DFT results

formula, system, method, remark, in-plane σ_bulk parallel to the 5.15 Å cell edge at the same strain (σ > 0 in tension) [GPa], in-plane normal stress of the equally strained bulk transverse to the 5.15 Å lattice vector (positive in tension) [GPa], absolute in-plane shear stress of the equally strained bulk along the 5.15 Å lattice vector [GPa], longitudinal surface stress along the 5.15 Å edge of the surface cell (negative if compressive) [N/m], tension-positive surface stress at right angles to the cell's 5.15 Å side [N/m], shear surface stress along the 5.15 Å cell edge (absolute value) [N/m]
"substrate-free HfO2 film with a thickness of 8 cation layers, cut parallel to the (011) plane of the polar Pca21 crystal", "in-plane lattice biaxially strained by -1.5%, c is the polar axis, negative face decorated with H⁺ and positive face with OH⁻, each at 1 per 36 Å²", r²SCAN+rVV10, not checked against measurements, -7.04, -5.90, 0.01, -0.07, 4.49, 0.10